Computed values

Q: What does the study of doping limits (r2SCAN, against HSE06's band edges) give for BaGe2 in Pnma?
A: The n-type pinning energy below the CBM is -0.56 eV, the VBM-referenced Fermi energy at the hole-doping limit is -0.30 eV and the lower of the n-type and p-type doping limits is -0.56 eV.

Q: What does the study of doping limits (r2SCAN+rVV10, against HSE06's band edges) give for BiRbTe2 in R-3m?
A: The n-type pinning energy below the CBM is -0.09 eV, the VBM-referenced Fermi energy at the hole-doping limit is 0.36 eV and the higher of the two doping limits, each measured into the gap from its band edge is 0.36 eV.

Task: estimate the the study of doping limits (r2SCAN, against HSE06's band edges) result for Ga9As8N in P1.
Answer: n-type pinning energy below the CBM -0.20 eV, VBM-referenced Fermi energy at the hole-doping limit -0.51 eV and lower of the n-type and p-type doping limits -0.51 eV

Task: estimate the the study of doping limits (r2SCAN, against HSE06's band edges) result for AgGaTe2 in I-42d.
Answer: n-type pinning energy below the CBM 0.32 eV and VBM-referenced Fermi energy at the hole-doping limit -0.31 eV

Task: estimate the the study of doping limits (r2SCAN, against HSE06's band edges) result for CdAg2GeTe4 in I-4.
Answer: n-type pinning energy below the CBM 0.21 eV, VBM-referenced Fermi energy at the hole-doping limit 0.03 eV and higher of the two doping limits, each measured into the gap from its band edge 0.21 eV

Q: What does the study of doping limits (r2SCAN, against HSE06's band edges) give for CuPN2 in I-42d?
A: The n-type pinning energy below the CBM is 2.32 eV, the VBM-referenced Fermi energy at the hole-doping limit is -1.36 eV and the higher of the two doping limits, each measured into the gap from its band edge is 2.32 eV.

Task: estimate the the study of doping limits (r2SCAN, against HSE06's band edges) result for ZnHgMg2S4 in I-42m.
Answer: n-type pinning energy below the CBM 0.07 eV and VBM-referenced Fermi energy at the hole-doping limit 0.39 eV

Task: estimate the the study of doping limits (r2SCAN, against HSE06's band edges) result for β-trimagnesium diarsenide.
Answer: n-type pinning energy below the CBM 0.07 eV, VBM-referenced Fermi energy at the hole-doping limit -0.51 eV and higher of the two doping limits, each measured into the gap from its band edge 0.07 eV

Task: estimate the the study of doping limits (r2SCAN, against HSE06's band edges) result for silver orthomolybdate in P-1.
Answer: n-type pinning energy below the CBM 1.00 eV, VBM-referenced Fermi energy at the hole-doping limit 0.96 eV and lower of the n-type and p-type doping limits 0.96 eV

Task: estimate the the study of doping limits (r2SCAN, against HSE06's band edges) result for LaKSe2 in R-3m.
Answer: n-type pinning energy below the CBM -0.34 eV and VBM-referenced Fermi energy at the hole-doping limit 0.51 eV

Q: What does the study of doping limits (r2SCAN, against HSE06's band edges) give for In2GeTe in I-42d?
A: The n-type pinning energy below the CBM is -0.53 eV, the VBM-referenced Fermi energy at the hole-doping limit is 0.17 eV and the higher of the two doping limits, each measured into the gap from its band edge is 0.17 eV.

Q: What does the study of doping limits (r2SCAN+rVV10, against HSE06's band edges) give for In2BaSb4 in Pnma?
A: The n-type pinning energy below the CBM is -0.09 eV, the VBM-referenced Fermi energy at the hole-doping limit is -0.36 eV and the lower of the n-type and p-type doping limits is -0.36 eV.

Task: estimate the the study of doping limits (r2SCAN, against HSE06's band edges) result for powellite (calcium molybdenum oxide).
Answer: n-type pinning energy below the CBM -0.37 eV and VBM-referenced Fermi energy at the hole-doping limit 1.25 eV

Task: estimate the the study of doping limits (r2SCAN, against HSE06's band edges) result for CuAu-I AlGaAs2.
Answer: n-type pinning energy below the CBM -0.28 eV and VBM-referenced Fermi energy at the hole-doping limit -0.49 eV

Q: What does the study of doping limits (r2SCAN, against HSE06's band edges) give for Al2Cu2Te3Se in C2?
A: The n-type pinning energy below the CBM is 1.11 eV, the VBM-referenced Fermi energy at the hole-doping limit is -0.22 eV and the higher of the two doping limits, each measured into the gap from its band edge is 1.11 eV.

Task: estimate the the study of doping limits (r2SCAN, against HSE06's band edges) result for copper aluminium ditelluride in I-42d.
Answer: n-type pinning energy below the CBM 1.30 eV and VBM-referenced Fermi energy at the hole-doping limit -0.30 eV